When HfO2:Al (12.5 cat%) in the monoclinic P21/c phase with compensating V_O on 3.12% of sites (epitaxially strained to the (001) plane of the polar phase at 0% biaxial strain, in its own lowest-energy orientation, single Hf28Al4O62 SQS) is calculated with PBEsol (remark: not checked against measurements), the computed E_gap (counting any defect levels) is 3.90 eV.
When the decomposition of surface-bound SiF3 to surface-bound SiF2 and fluorine adatom on Ir(111) is calculated with rev-vdW-DF2 (remark: not checked against measurements), the reaction energy E_rxn, non-interacting separate adsorbates is 1.13 eV.
We ran a collision-limit estimate on ωB97M-V//PBE0-D3(BJ) on the gas-phase reaction In(thd)3 → In(thd)2 + thd (thd: 2,2,6,6-tetramethyl-3,5-heptanedionato) (remark: not checked against measurements) and found that its log10 of the upper limit to the high-pressure-limit rate constant (s⁻¹) at 200 °C is -20.6, its log10 of the upper limit to the high-pressure-limit rate constant (s⁻¹) at 300 °C is -12.9 and its log10 of the upper limit to the high-pressure-limit rate constant (s⁻¹) at 400 °C is -7.5.
When an In atom (bonded to 5 O at 2.07 to 2.17 Å) in amorphous InGaZnO4 of low density (4.75 g/cm³) (defect-free, quenched sample 8) is calculated with r²SCAN (remark: such values missed their lab check, which had only other elements; a learned potential made the glass), the ¹¹⁵In NMR quadrupolar coupling parameter C_Q is -110 MHz and the quadrupolar asymmetry is 0.74.
We ran PBE0-D3(BJ)//ωB97X-D3(BJ) on the product complex of the gas-phase reaction Ti(N(CH3)2)4 + Si(NH2)4 → Ti(NHSi(NH2)3)(N(CH3)2)3 + HN(CH3)2 (singlet; second reactant: a molecular model of an amino group; surface modeled: silicon nitride) (remark: not checked against measurements) and found that its enthalpy minus the summed enthalpies of the isolated reactants, all at 298 K is -42.6 kJ/mol.
We ran r²SCAN ΔSCF on r²SCAN+rVV10 geometries on an O atom (bonded to C; 2.9 Å above the adsorbate-free surface's top heavy atom; one of 2 alike) of intact adsorbed Mo(CO)6 on pristine monoclinic HfO2(-111) (surface concentration Γ = 0.76 nm⁻²) (remark: its lab check passed, but had no case like this) and found that its EB(O 1s) (adsorbate-free surface E_vac = 0, calibrated to one experimental line) is 538.25 eV, its XPS chemical shift of O 1s from the substrate component is 2.77 eV, its O 1s CLS in the initial-state approximation, relative to the substrate peak is 2.09 eV and its final-state contribution to the O 1s core-level shift relative to the substrate peak is 0.68 eV.
We ran rev-vdW-DF2 on the reaction Al(N(CH3)2)(acac)* → Al(N(CH3)2)* + acac* on Al-terminated RuAl(100) (acac: acetylacetonate) and found that its stretched Al-O bond length in the TS geometry (bond breaking) is 3.75 Å, its transition-state imaginary-mode wavenumber with immobile slab atoms, sign dropped is 48 cm^-1, its net adsorbate charge at the transition state from Bader analysis is -2.83 e and its ZPE difference between transition state and initial state is -0.07 eV.
We ran r²SCAN+rVV10 on rescaled rev-vdW-DF2 geometries on Al in place of one Rh atom 2.3 Å below the Al/Rh-terminated RhAl(110) surface (remark: the same calculation in rev-vdW-DF2 missed its lab check on pure metals; reference state: run without spin, though it may be magnetic) and found that its energy change on moving the impurity to this site from an equivalent site 4.3 Å below the surface is -0.81 eV.
We ran B2GP-PLYP-D3(BJ)//ωB97X-D3(BJ) on the gas-phase dissociative ionization e⁻ + AlCl3(OH2) → AlCl3⁺ + H2O + 2 e⁻ (remark: not checked against measurements) and found that its 0 K thermochemical threshold energy is 12.49 eV.
We ran r²SCAN ΔSCF on r²SCAN+rVV10 geometries on a C atom (bonded to 3 H and N; one of 4 alike) of intact adsorbed SiMe2(NMe2)2 on dehydrated amorphous SiO2 with strained, exposed Si sites and 1.4 free OH/nm² (surface concentration Γ = 0.69 nm⁻²) (remark: its lab check passed, but had no case like this; one small patch, and a learned potential made the glass; the surface is metastable, as it has a lower form) and found that its EB(C 1s) (adsorbate-free surface E_vac = 0, calibrated to one experimental line) is 291.86 eV.
When H_i near the SiO2/Si0.5Ge0.5(001) interface, Si0.5Ge0.5 coherently strained to Si (depth of 5.6 Å in amorphous SiO2 from interface 1, 1 O neighbor(s) in charge state +1, 1 Si neighbor(s) in charge state -1) is calculated with r²SCAN (remark: one site in one model; one charge is only metastable; the same calculation in HSE06 missed its lab check), the (+1/0) charge transition level above the VBM of Si0.5Ge0.5 is 0.72 eV.
When the reaction SiH3CH3(g) → SiH2CH3* + H* (dissociative adsorption; SiH2CH3 goes to the Ge atom and H to the Si atom) at the two atoms of one dimer (bare Si and bare Ge) on clean Si(001) 2×1 (2.36 nm² surface cell) is calculated with transition-state theory on rev-vdW-DF2//r²SCAN+rVV10 (remark: r2SCAN+rVV10 missed its lab check on barriers), the log10 of the reaction rate per free site in s⁻¹ from the gas at 1 Torr and 400 °C is 2.0, the log10 of the reaction rate per free site in s⁻¹ from the gas at 1 Torr and 600 °C is 2.0, the log10 of the reaction rate per free site in s⁻¹ from the gas at 1 Torr and 800 °C is 2.1, the log10 of the reaction rate per free site in s⁻¹ from the gas at 1 Torr and 1000 °C is 2.1, the log10 of the rate coefficient in s⁻¹ for crossing the barrier out of the adsorbed state at 400 °C is 8.7 and the log10 of the rate coefficient in s⁻¹ for crossing the barrier out of the adsorbed state at 600 °C is 9.6.
When Ir(CH2CHCH2)3/Al(CH3)3/H2 thermal ALD of IrAl (dosed in that order) on Al/Ir-terminated IrAl(110) (doses: 10 Pa for 2 s then 100 Pa for 10 s then 100 Pa for 10 s, with 5 s purges) is calculated with a mean-field microkinetic model on r²SCAN+rVV10//rev-vdW-DF2 (worse than guessing on published processes) (remark: this model missed its lab check; the model has no sink for the precursor's carbon, so any that stays limits growth), the onset temperature of the ALD window in a scan from 50 to 400 °C is 300 °C.
We ran r²SCAN+rVV10 on single Rh atom on suspended pristine single-layer h-BN, 2% biaxial tension applied (at the highest point of the minimum-energy path through the sheet) and found that its sheet deformation energy is 10.90 eV.
When dissociative electron attachment to gas-phase RuH2(PF3)4 forming PF3⁻ and RuH2(PF3)3 is calculated with PBE0-D3(BJ)//ωB97X-D3(BJ) (remark: not checked against measurements), the 0 K thermochemical threshold energy is 2.17 eV.
We ran r²SCAN+rVV10 on interstitial S inside the layer in free-standing monolayer MoS2 (2H) under 2% biaxial compression (remark: the same atoms are lower as another defect; not checked against measurements) and found that its neutral formation energy referenced to α-S is 7.34 eV, its E^f(q = 0) at the Mo-rich limit is 8.70 eV and its E^f(q = 0) at the S-rich limit is 7.34 eV.
When one Xe atom in organosilicate glass (SiCOH) with one methyl group to each Si (modelled as Si22C22O33H66) (at one cell's bottleneck, centred 1.88 Å from the nearest atom of the undisturbed glass, closest contact Xe to H 2.90 Å) is calculated with r²SCAN+rVV10 (remark: not checked against measurements; the glass is a bond-switching model; what the saddle joins is unconfirmed; the barrier is only a lower bound for its path; one of the path's saddles is unconfirmed, so the barrier may be too low), the energy barrier for permeation from the gas phase to the highest saddle point on the most favourable path through the glass is 0.45 eV, the diffusion activation energy ED (maximum along the most favourable pathway through the glass, measured from the most stable site) is 0.60 eV and the zero-point energy (ZPE) correction to the energy barrier for permeation is 0.01 eV.
When gaseous ZrCl2(NH2)2 is calculated with PBE0-D3(BJ), the Zr-Cl bond distance, center to ligand is 2.363 Å, the Zr-N bond distance, center to ligand is 2.008 Å, the intrinsic atomic orbital (IAO) charge of the central Zr atom is 1.40 e and the q(Zr) of the central atom from Bader analysis is 2.43 e.
When the reaction Cu(Me2amd)* → Cu(Me2amd)(g) (Me2amd = N,N'-dimethylacetamidinate) at the added Cu atom (originally bonded to 3 Cu) on Cu(111) slab with an adatom (1.37 nm² surface cell) is calculated with RPBE//r²SCAN+rVV10 (remark: not checked against measurements), the desorption energy (E_des) of the etch product is 1.40 eV.
We ran r²SCAN-D4//ωB97X-D3(BJ) on the gas-phase dissociative ionization e⁻ + GaCpMe → GaCp + CH3⁺ + 2 e⁻ (remark: not checked against measurements) and found that its 0 K thermochemical threshold energy is 10.43 eV.
We ran RPBE//rev-vdW-DF2 on a layer of Mo adatoms on the Si-terminated (10-11) surface of hexagonal MoSi2 (surface cell area 1.07 nm²) (remark: not checked against measurements; lies above a mixture of thinner and denser layers in rev-vdW-DF2) and found that its E_form per adsorbate (mean, 16.9 nm⁻², μ_Mo = bulk Mo) is 0.60 eV and its E_form per adsorbate (mean, 17.8 nm⁻², μ_Mo = bulk Mo) is 0.60 eV.
We ran r²SCAN ΔSCF on r²SCAN+rVV10 geometries on a C atom (bonded to 2 H and 2 C; one of 2 alike) of intact adsorbed BuSH on bare C54-TiSi2(001) (coverage 0.64 per nm²) (remark: not checked against measurements; the thin slab distorts; the surface is metastable, as it has a lower form; the hole is probably overscreened in this small cell) and found that its core-level C 1s binding-energy shift (relative to C bonded to 2 H and 2 C in gaseous BuSH, 1.52 and 1.53 Å from its heavy neighbours, after adding the adsorbate-free surface's work function) is -1.09 eV and its final-state (screening) part of the C 1s shift (relative to C bonded to 2 H and 2 C in gaseous BuSH, 1.52 and 1.53 Å from its heavy neighbours, after adding the adsorbate-free surface's work function) is -1.90 eV.
We ran r²SCAN+rVV10 on r²SCAN geometries on an extra Al atom in fluorosilicate glass (SiOF) with 7% F (charge 0, mean over cells) (remark: not checked against measurements; the glass is a bond-switching model; charge or spin leaves the guest in some cells) and found that its barrier to diffuse 10 Å from its lowest-energy site is 2.68 eV.
When the reaction PhCOOH → C7H5O2* + H* (by O-H scission; PhCOOH = benzoic acid) on clean (110) surface of molybdenum (1.12 nm² supercell) is calculated with rev-vdW-DF2//r²SCAN+rVV10 (remark: r2SCAN+rVV10 missed its lab check on barriers), the activation energy from the adsorbed state is 0.61 eV and the ΔE‡ relative to the separated reactants is -3.17 eV.
We ran BEEF-vdW on rescaled rev-vdW-DF2 geometries on a single Ru-for-Rh substitution 0.8 Å deep in Si-terminated RhSi(011) (MnP prototype) (cell edges b₀ < a₀ < c₀) (remark: the same calculation in rev-vdW-DF2 missed its lab check on pure metals) and found that its Ru-for-Rh substitution energy vs. solid ruthenium and rhodium is 0.73 eV and its energy change on moving the impurity to this site from an equivalent site 3.3 Å below the surface is 0.20 eV.
We ran HSE06 on r²SCAN+rVV10 geometries on La-doped, O-deficient tetragonal Hf0.5Zr0.5O2 (P42/nmc) with La on 12.5% of cation sites and compensating vacancies on 3.12% of O sites (epitaxially strained to the (111) plane of the polar phase at +2% biaxial strain, in its own lowest-energy orientation, single Hf14Zr14La4O62 SQS) (remark: not checked against measurements; the tetragonal cell is distorted, and is tetragonal only on average) and found that its computed E_gap (counting any defect levels) is 5.51 eV.
We ran ωB97M-V//r²SCAN+rVV10 on AlMe3 adsorbed on GaN(10-10), with one F on each top Ga and one H on each top N (coverage 1.01 per nm², reacted: split into AlC2H6F (with F from the surface, on F) and CH3 (on Ga), 1 Al-C bond opened) (remark: not checked against measurements; counts from the monomer, though the vapour can be largely dimers; other products may be lower) and found that its reaction energy for chemisorption from the gas, with reaction at the surface (negative = exothermic) is -2.77 eV.
We ran optB88-vdW//rev-vdW-DF2 on SiClI* on Si-terminated t-WSi2(112) (remark: the same calculation in rev-vdW-DF2 missed its lab check) and found that its energy of formation from HCl(g), SiH4(g), HI(g) and H2(g) is -2.49 eV.
When gaseous TiCl2Br⁺ (singlet, cation of: bromodichlorotitanium) is calculated with ωB97X-D3(BJ), the E_ZPE is 0.116 eV.
When a foreign Mo atom on the (0001) crystal face of hexagonal Ru (space group No. 194) ((01-19) vicinal, no reconstruction, average terrace width 10.5 Å, alternating A/B steps, first-layer Mo_Ru at the base of step B (close-packed, triangular microfacet), 1 Mo/8.1 Å of step) is calculated with r²SCAN+rVV10 on rescaled PBEsol geometries, the local magnetic moment on Mo is 0.0 μ_B.
When substitutional N at the O site in amorphous Ga2O3 (O site originally coordinated by three Ga atoms at 1.86, 1.86 and 1.91 Å) is calculated with HSE06 (remark: a learned potential made the glass; not checked against measurements, and a related check on crystals missed; one site in one model), the O vacancy filling energy relative to ½N2 (q = 0 empty, q = -1 filled, EF at the CBM, negative if exothermic) is -1.12 eV and the O vacancy filling energy relative to ½N2 (q = +2 empty, q = -1 filled, EF at the CBM, negative if exothermic) is -3.96 eV.
We ran LAK on r²SCAN geometries on an O atom (bonded to 2 In and 1 Zn at 2.05 to 2.20 Å) in non-crystalline In–Ga–Zn oxide with [In]:[Ga]:[Zn] = 3:1:2 (no defects, quench #2) (remark: such values missed their lab check; a learned potential made the glass) and found that its oxygen-17 quadrupolar coupling C_Q is 3.03 MHz.